First-principles data

bare (110) face of RuAl, intact adsorbed AlHMe2, adsorbate coverage of 1.00 per nm²
functional: r2SCAN on r2SCAN+rVV10 geometries
remark: partly dissociated, with a bond stretched by over 18%; at best metastable, as a reacted form is lower
work function Φ of the adsorbate/substrate system: 4.89 eV

Ru(0001), with a quarter layer of O in hcp hollows (2×2), intact adsorbed C2H6, coverage 0.99 per nm²
functional: r2SCAN on r2SCAN+rVV10 geometries
work function Φ of the adsorbate/substrate system: 4.78 eV

bare Ir(111), reacted HI (split into I (on Ir) and H (on Ir)), coverage 0.98 per nm²
functional: r2SCAN on r2SCAN+rVV10 geometries
remark: other products may be lower
work function Φ of the adsorbate/substrate system: 5.02 eV

Mo(110)-(2×1)-O (θ = 1/2, 3-fold hollow sites), intact adsorbed acetylacetone (enol), adsorbate coverage of 0.89 per nm²
functional: r2SCAN on r2SCAN+rVV10 geometries
remark: at best metastable, as a reacted form is lower
work function Φ of the adsorbate/substrate system: 3.73 eV

pristine NiSi(010) in the Pnma setting with b as the smallest lattice parameter, reacted SiBr4 (split into Br3Si (on Ni and Si) and Br (on Si)), adsorbate coverage of 0.89 per nm²
functional: r2SCAN on r2SCAN+rVV10 geometries
remark: the thin slab distorts; the surface is metastable, as it has a lower form; other products may be lower
work function Φ of the adsorbate/substrate system: 4.87 eV

pristine Rh(111), intact adsorbed MoO2Cl2, adsorbate coverage of 1.01 per nm²
functional: r2SCAN on r2SCAN+rVV10 geometries
remark: at best metastable, as a reacted form is lower
work function Φ of the adsorbate/substrate system: 5.75 eV

clean (001) face of TiSi2 in the C54 structure, intact adsorbed AlMe2Cl, adsorbate coverage of 0.64 per nm²
functional: r2SCAN on r2SCAN+rVV10 geometries
remark: the thin slab distorts; the surface is metastable, as it has a lower form; at best metastable, as a reacted form is lower
work function Φ of the adsorbate/substrate system: 3.88 eV

CoSi2(111) (bare, Si-Co-Si termination), reacted SiH3(NMe2) (split into C2H8NSi (on Co and Si) and H (on Co and Si)), adsorbate coverage of 0.91 per nm²
functional: r2SCAN on r2SCAN+rVV10 geometries
remark: other products may be lower
work function Φ of the adsorbate/substrate system: 4.26 eV

bare TiN(100), reacted SF6 (split into F2S (with no bond to the surface) and 4 × F (on Ti)), coverage 0.86 per nm²
functional: r2SCAN on r2SCAN+rVV10 geometries
remark: other products may be lower
work function Φ of the adsorbate/substrate system: 5.13 eV